Calculations on Bi5V3O15 [P1] (temperature: 400) with HSE yield a lattice thermal conductivity in its best direction at 400 K by the Boltzmann equation in HSE06 of 1.15 W/(m K), a mean lattice thermal conductivity with one isotope of each element at 400 K by the Boltzmann equation in HSE06 of 0.93 W/(m K), a share of the heat-carrying phonons' scattering that is by four-phonon collisions at 400 K by the Boltzmann equation in HSE06 of 21.0 %, a free path beyond which half of the heat is carried at 400 K by the Boltzmann equation in HSE06 of 5.8 nm, a lattice thermal conductivity along a at 400 K by the Boltzmann equation in HSE06 of 0.86 W/(m K) and a lattice thermal conductivity along b at 400 K by the Boltzmann equation in HSE06 of 1.12 W/(m K).